Within DFT-r2SCAN, Ir-193 Mossbauer data on ZnAuIrMg [Pmmm] is found to have an isomer shift against Ir metal (Ir) of -1.11 mm/s.